DFT results

| crystal | space group | functional | bulk modulus B0 [GPa] |
|---|---|---|---|
| ordered LaMg0.75Zn0.25 | Im-3m, no. 229 | PET-MAD-S 1.6 (machine-learned potential) | 34 |
| CoPd2Ni | Cmmm | EAM (force field) | 174 |
| Al4InN6Sc | Cm, no. 8 | PET-OMAD-S (machine-learned potential) | 230 |
| Pb2Si4C5Ge | Pm | PET-MAD-S 1.6 (machine-learned potential) | 135 |